| compound | case | theory | remark | result |
|---|---|---|---|---|
| anatase polymorph of TiO₂ with substitution of 2 Ti by La and 2 O by Cl in every 8 formula units | most stable ordering identified (P-1), optimized at zero stress | r2SCAN+rVV10 | not checked against measurements; the anatase cell is probably only metastable; the anatase cell is partly reconstructed | effective coordination number of Ti 4.6; largest displacement of Ti from its ideal site 0.79 Å; largest displacement of O from its ideal site 1.07 Å; largest displacement of Cl from its ideal site 1.31 Å |
| perovskite CaTiO₃ with 2 substitutional Ga_Ti and 1 V_O in 8 formula units | min-energy config. found, stress = 0, SG Pm | r2SCAN+rVV10 | not checked against measurements | effective coordination number of Ti 6; largest displacement of Ti from its ideal site 0.05 Å; mean bond length of Ga 1.913 Å; shortest bond of Ga 1.825 Å; effective coordination number of Ga 4.9; largest displacement of Ga from its ideal site 0.16 Å |
| titanium-doped Hf₀.₅Zr₀.₅O₂, antipolar orthorhombic phase (Pbca), dopant concentration 6.25% of cation sites | in-plane lattice fixed to the polar phase's (111) plane at -1% biaxial strain, most stable orientation of this phase, one Hf₁₅Zr₁₅Ti₂O₆₄ special quasirandom structure | r2SCAN+rVV10 | - | effective coordination number of Ti 6.4; mean bond length of Ti 2.039 Å; effective coordination number of Hf 6.9; mean bond length of Hf 2.128 Å; effective coordination number of Zr 6.8; mean bond length of Zr 2.140 Å |
| polar o-HfO₂ with 9.38% of the cations replaced by Ti | zero external stress, random alloy modelled by one Hf₂₉Ti₃O₆₄ SQS | r2SCAN+rVV10 | - | effective coordination number of Ti 5.8; mean bond length of Ti 2.006 Å; effective coordination number of Hf 6.7; mean bond length of Hf 2.127 Å; effective coordination number of O 3.4; mean bond length of O 2.113 Å |
| Ruddlesden-Popper-type Sr₂TiO₄ | (001) film, +1% epitaxial strain, I4/mmm structure | r2SCAN+rVV10 | not checked against measurements | effective coordination number of Ti 6; largest displacement of Ti from its ideal site 0.00 Å; largest displacement of O from its ideal site 0.04 Å |
| perovskite-type CaTiO₃ | (110) thin film at a biaxial misfit strain of -2%, Pnma symmetry | r2SCAN+rVV10 | not checked against measurements | effective coordination number of Ti 6; largest displacement of Ti from its ideal site 0.00 Å; largest displacement of O from its ideal site 0.45 Å |
| antipolar orthorhombic (Pbca) ZrO2 with Ti on 6.25% of the cation sites | clamped to the polar phase's (111) plane at -1% biaxial strain, in its own lowest orientation, one quasi-random Zr30Ti2O64 cell | r2SCAN+rVV10 | - | effective coordination number of Ti 6.4; mean bond length of Ti 2.040 Å; effective coordination number of Zr 6.8; mean bond length of Zr 2.142 Å; effective coordination number of O 3.4; mean bond length of O 2.132 Å |
| Ti-doped m-HfO₂ (P21/c), 37.5 cat% Ti | zero external stress, random alloy modelled by one Hf₂₀Ti₁₂O₆₄ SQS | r2SCAN+rVV10 | - | effective coordination number of Ti 6.0; mean bond length of Ti 2.004 Å; effective coordination number of Hf 6.7; mean bond length of Hf 2.111 Å; effective coordination number of O 3.3; mean bond length of O 2.071 Å |
| oxygen-deficient Al-doped rutile TiO₂ (2 Ti-site Al and 1 O vacancy in 16 f.u.) | lowest arrangement found, (001) film at -2% biaxial strain, space group Fmm2 | r2SCAN+rVV10 | not checked against measurements; the rutile cell can't hold a distortion that may lower it | effective coordination number of Ti 5.6; largest displacement of Ti from its ideal site 0.41 Å; largest displacement of O from its ideal site 0.21 Å |
| tetragonal (P42/nmc) ZrO2 with Ti on 12.5% of the cation sites | clamped to the polar phase's (001) plane at +2% biaxial strain, in its own lowest orientation, one quasi-random Zr28Ti4O64 cell | r2SCAN+rVV10 | the tetragonal cell is distorted, and is tetragonal only on average | effective coordination number of Ti 4.6; mean bond length of Ti 1.912 Å; effective coordination number of Zr 6.1; mean bond length of Zr 2.132 Å; effective coordination number of O 2.9; mean bond length of O 2.097 Å |
| Ti-doped m-HfO₂ (P21/c), 6.25 cat% Ti | in-plane lattice fixed to the polar phase's (001) plane at +3% biaxial strain, most stable orientation of this phase, one Hf₃₀Ti₂O₆₄ special quasirandom structure | r2SCAN+rVV10 | - | effective coordination number of Ti 5.4; mean bond length of Ti 1.996 Å; effective coordination number of Hf 6.6; mean bond length of Hf 2.128 Å; effective coordination number of O 3.4; mean bond length of O 2.122 Å |
| Ruddlesden-Popper-type Ca₄Ti₃O₁₀ | fully optimized at 0 GPa, P21/c space group | r2SCAN+rVV10 | not checked against measurements; the Ruddlesden-Popper cell can't hold tilts that may lower it | effective coordination number of Ti 6; largest displacement of Ti from its ideal site 0.10 Å; largest displacement of O from its ideal site 0.43 Å |
| titanium-doped HfO₂, antipolar orthorhombic phase (Pbca), dopant concentration 25% of cation sites | zero external stress, random alloy modelled by one Hf₂₄Ti₈O₆₄ SQS | r2SCAN+rVV10 | - | effective coordination number of Ti 6.5; mean bond length of Ti 2.038 Å; effective coordination number of Hf 6.8; mean bond length of Hf 2.123 Å; effective coordination number of O 3.4; mean bond length of O 2.096 Å |
| anatase polymorph of TiO₂ with substitution of 1 Ti by La and 1 O by Cl in every 8 formula units | most stable configuration found, cell and ions fully relaxed, Cm symmetry | r2SCAN+rVV10 | not checked against measurements; the anatase cell is partly reconstructed; its symmetry isn't settled | effective coordination number of Ti 4.8; largest displacement of Ti from its ideal site 0.60 Å; largest displacement of Cl from its ideal site 0.24 Å; largest displacement of O from its ideal site 1.00 Å |
| La/Mo co-substituted rutile TiO₂ (2 La and 1 Mo per 8 f.u., each replacing one Ti) | most favorable arrangement found, P1 symmetry, no external stress | r2SCAN+rVV10 | not checked against measurements; the rutile cell is partly reconstructed | effective coordination number of Ti 4.5; largest displacement of Ti from its ideal site 0.77 Å; mean bond length of Mo 1.880 Å; shortest bond of Mo 1.750 Å; effective coordination number of Mo 5.2; largest displacement of Mo from its ideal site 0.23 Å |
| aluminum-doped TiO₂ anatase (2 Al in place of titanium and 1 vacant oxygen site in 8 formula units) | most stable ordering identified (P-1), optimized at zero stress | r2SCAN+rVV10 | not checked against measurements; the anatase cell is partly reconstructed; a lower form of the anatase cell exists | effective coordination number of Ti 5.4; largest displacement of Ti from its ideal site 0.50 Å; largest displacement of O from its ideal site 1.28 Å |
| rutile TiO2 with 2 Gd for Ti and 1 O vacancy in 12 formula units | lowest arrangement found, stress-free, space group P1 | r2SCAN+rVV10 | not checked against measurements; the rutile cell is partly reconstructed; the rutile cell can't hold a distortion that may lower it | effective coordination number of Ti 5.1; largest displacement of Ti from its ideal site 0.42 Å; largest displacement of O from its ideal site 0.47 Å |
| perovskite-type SrTiO₃ | commensurately strained (111) thin film on SrIrO₃, film space group Cc | r2SCAN+rVV10 | not checked against measurements | effective coordination number of Ti 5.8; largest displacement of Ti from its ideal site 0.10 Å; largest displacement of O from its ideal site 0.13 Å |
| Ruddlesden-Popper-type Sr₅Ti₄O₁₃ | stress-free, space group Ccce | r2SCAN+rVV10 | not checked against measurements | effective coordination number of Ti 6; largest displacement of Ti from its ideal site 0.05 Å; largest displacement of O from its ideal site 0.10 Å |
| oxygen-deficient Lu-doped rutile TiO₂ (2 Ti-site Lu and 1 O vacancy in 12 f.u.) | min-energy config. found, stress = 0, SG Pm | r2SCAN+rVV10 | not checked against measurements; the rutile cell can't hold a distortion that may lower it | effective coordination number of Ti 5.2; largest displacement of Ti from its ideal site 0.40 Å; largest displacement of O from its ideal site 0.26 Å |
| rutile TiO2 with 2 Dy for Ti and 1 O vacancy in 12 formula units | lowest arrangement found, stress-free, space group P1 | r2SCAN+rVV10 | not checked against measurements; the rutile cell is partly reconstructed; the rutile cell can't hold a distortion that may lower it | effective coordination number of Ti 5.1; largest displacement of Ti from its ideal site 0.43 Å; largest displacement of O from its ideal site 0.40 Å |
| t-phase HfO₂ (space group P42/nmc) with 18.8 cation% Ti | zero external stress, random alloy modelled by one Hf₂₆Ti₆O₆₄ SQS | r2SCAN+rVV10 | the tetragonal cell is distorted, and is tetragonal only on average | effective coordination number of Ti 5.0; mean bond length of Ti 1.931 Å; effective coordination number of Hf 6.3; mean bond length of Hf 2.117 Å; effective coordination number of O 3.0; mean bond length of O 2.075 Å |